crystal	case	method	Os solution energy E_sol [eV]	Os dissolution enthalpy under solute-saturated conditions [eV]	change in supercell volume due to one Os atom [Å3]
alpha-Zr₅Si₄	Os in dilute solid solution	DFT-r2SCAN	0.30	1.06	-14.4